DFT results

crystal	symmetry	case	method	remark	result
copper indium sulfide	#12	-	DFT (PBEsol)	-	density of states within about 0.2 eV of the Fermi level 0.302 states/eV per atom; mean Fermi velocity 4.008 10⁵ m/s
PtIrSi2	#31	-2% biaxial strain in the (001) plane	DFT (PBEsol)	-	density of states within about 0.2 eV of the Fermi level 0.130 states/eV per atom; energy relative to the unstrained cell 14.74 meV/atom; mean in-plane stress, positive in tension -8.271 GPa
LaIn3	#221	-	DFT (PBEsol)	-	density of states within about 0.2 eV of the Fermi level 0.525 states/eV per atom; shear modulus (Hill average) 32.88 GPa; Young's modulus (Hill average) 83.09 GPa; elastic constant C11 97.41 GPa; elastic constant C12 39.17 GPa; elastic constant C44 35.65 GPa
Sn3SiC2	P3m1	on the lattice of Ge3SiC2	rVV10	doubtful	density of states within about 0.2 eV of the Fermi level 0.270 states/eV per atom